Simulation summary

Crystal & Case & Functional & Remark & Result \\
\hline
amorphous SiBCN (hydrogen content 8 at.%, cell composition Si₂₈B₂₄N₅₄C₈H₁₀) & reaction B-N + CH3OH → B-OCH3 + H-N of one molecule with one B-N bond, at one 1.46 Å bond picked for a low transition state, with the attacked B bonded to 2 N and 1 C, and the leaving N to 1 B and 2 Si at angles of 109° and 114° to the bond, with the molecule beside it, before it reacts & r²SCAN+rVV10 & the glass is a bond-switching model & separation between the B under attack and the departing N 1.51 angstrom; distance between the attacked B and the O of the molecule 1.73 angstrom; distance of the transferred hydrogen atom from the molecule's oxygen atom 0.99 angstrom; d(N_leaving–H_transferred) 3.31 angstrom \\
sp²-bonded amorphous phase of BN & reaction B-N + HCl → B-Cl + H-N of one molecule with one B-N bond, initial state with the molecule next to one 1.45 Å bond chosen for a low-lying saddle point, target B bound to 3 N, departing N bound to 3 B at 112° and 115° from the bond & r²SCAN+rVV10 & the glass is a bond-switching model & separation between the B under attack and the departing N 1.47 angstrom; distance between the attacked B and the Cl of the molecule 3.30 angstrom; distance of the transferred hydrogen atom from the molecule's chlorine atom 1.34 angstrom; d(N_leaving–H_transferred) 1.81 angstrom \\